| Formula | Space group | System | Theory | Remark | Result | experiment |
|---|---|---|---|---|---|---|
| LaHfIr₂ | P4/mmm, #123 | - | LDA | - | volume per atom 19.0 Å3/atom | - |
| In₂GaPAs₂ | P3m1, #156 | - | PET-OMat-S (machine-learned potential) | without LO-TO splitting | highest Γ-point phonon frequency 301 1/cm | - |
| ScPO₄ (scandium orthophosphate) | P2₁/c, #14 | - | LDA | - | calculated direct gap E_g,dir 3.318 eV | - |
| half-Heusler LiInGe | - | - | r2SCAN | - | crystallographic density D_x 5.119 g cm⁻³; average distance from each atom to its closest neighbor 2.736 Å; a-axis lattice constant 6.318 Å; average of the 4 shortest interatomic distances from the In site 2.736 Å | a = 6.304 Å (MgAgAs type) |
| Al₃PAs₂ | P3m1, #156 | - | r2SCAN | - | volume per atom 22.1 Å3/atom | - |
| Cu₃VS₃Se | R3m, #160 | +1.5% uniaxial strain parallel to [112̄0] | HSE06 | - | volume per atom 21.0 Å3/atom | - |
| CdB₂SiO₆ | R3̄, #148 | - | mBJ | - | harmonic average of the effective mass of holes over crystal directions 1.924 m0 | - |
| LiTlS₂ | P4̄m2, #115 | - | r2SCAN | - | crystallographic density D_x 4.851 g cm⁻³; average distance from each atom to its closest neighbor 2.453 Å; a-axis lattice constant 4.063 Å; c 5.712 Å; average of the 4 shortest interatomic distances from the Tl site 2.548 Å | - |
| V₅Mo | P3̄m1, #164 | (0001) in-plane biaxial strain of +1.2% | OFR2 | - | calculated band-gap energy 0.00 eV | - |
| Y₄SeS₃Te₂ | C2, #5 | - | PBEsol | - | harmonic average of the effective mass of holes over crystal directions 0.357 m0; isotropic shear modulus μ (Hill approximation) 23.12 GPa; Hill Young's modulus E_H 59.65 GPa; highest zone-center phonon frequency of the computed cell 315.0 1/cm; energy of mixing ΔE_mix (reference states: Y₂Se₂Te and Y₂S₂Te, both in space group Immm) 4.009 meV per atom; polycrystalline Poisson's ratio ν (Hill average) 0.290 | - |
| Be₂Ge₂PAs₃ | C2, #5 | - | PET-OMat-S (machine-learned potential) | - | isotropic shear modulus μ (Hill approximation) 51.28 GPa; Hill Young's modulus E_H 123.7 GPa; polycrystalline Poisson's ratio ν (Hill average) 0.206; isotropic aggregate V_P 5.592 km s⁻¹; v_t (polycrystal) 3.401 km s⁻¹; elastic Debye temperature θ_D 414.8 K | - |
| Ag₇Cu | Fmmm, #69 | - | PET-OMAD-S (machine-learned potential) | - | formation enthalpy 0.04 eV atom⁻¹ | - |
| YZr₂Al | P4/mmm, #123 | - | MS2 | doubtful: it includes the strain energy of another functional's geometry | formation enthalpy -0.17 eV atom⁻¹ | - |
| MgAl2HfN4 | P2/m | - | PET-OMAD-S (machine-learned potential) | - | isotropic shear modulus μ (Hill approximation) 150.8 GPa; Hill Young's modulus E_H 371.6 GPa; highest zone-center phonon frequency of the computed cell 720.2 1/cm; polycrystalline Poisson's ratio ν (Hill average) 0.233; isotropic aggregate V_P 8.013 km s⁻¹; v_t (polycrystal) 4.730 km s⁻¹ | - |
| TaTi₂N₃ | Amm2, #38 | - | PBEsol | - | crystallographic density D_x 8.887 g cm⁻³; average distance from each atom to its closest neighbor 2.155 Å; a-axis lattice constant 2.747 Å; b-axis lattice constant 2.888 Å; c 15.01 Å; average of the 6 shortest interatomic distances from the Ti site 2.155 Å | - |
| Nb₆AlIn₂C₃ | Cm, #8 | - | PET-MAD-S 1.6 (machine-learned potential) | - | isotropic shear modulus μ (Hill approximation) 86.86 GPa; Hill Young's modulus E_H 218.3 GPa; highest zone-center phonon frequency of the computed cell 602.5 1/cm; energy of mixing ΔE_mix (reference states: Nb₂InC and Nb₂AlC, both in space group R3m) 4.814 meV per atom; polycrystalline Poisson's ratio ν (Hill average) 0.257; isotropic aggregate V_P 5.881 km s⁻¹ | - |